[DFT (r2SCAN)] Ru₂CoSn (P4/mmm, No. 123): magnetic moment per atom = 1.0 μ_B/atom
[DFT (PBEsol)] ordered MnS₀.₅Te₀.₅ (P3m1, No. 156), on the lattice of Cd2STe: magnetic moment per atom = 2.5 μ_B/atom
[DFT (PBE)] FePtNi₂ (Pmma, No. 51): magnetic moment per atom = 1.2 μ_B/atom
[DFT (PBEsol)] Fe3Al (Fm-3m): magnetic moment per atom = 1.5 μ_B/atom; vs experiment: saturation moment per atom 1.3 μB